Simulation summary

crystal & space group & theory & static dielectric constant κ \\
\hline
ordered Ga0.2Al0.8Sb & Imm2 & HSEsol & 11.8 \\